Within r2SCAN's bands fitted to HSE06's (with spin-orbit coupling), RbSn₃Sb₃ (rubidium tin antimonide) (No. 36) is found to have a HSE06+SOC band gap of the bands used of 0.94 eV.